Simulation summary

| Compound | Symmetry | System | Functional | Remark | Formation energy [eV] |
|---|---|---|---|---|---|
| Ti2NiAl | I4/mmm | neutral vacant Al site (Va_Al), 32-atom supercell, elemental reference states | HSE06 | doubtful: it includes the strain energy of another functional's geometry | 3.69 |